First-principles data

When a surface O atom (bonded to 3 Al, and to Al of the adsorbate; 0.1 Å below the adsorbate-free surface's top heavy atom; one of 3 alike) beside intact adsorbed AlCl3 on bare α-Al2O3(0001) (coverage 0.73 per nm²) is calculated with r2SCAN+rVV10, the shortest bond length O-Al is 1.81 Å, the longest bond length O-Al is 2.05 Å and the bond length O-Al (to the adsorbate) is 1.88 Å.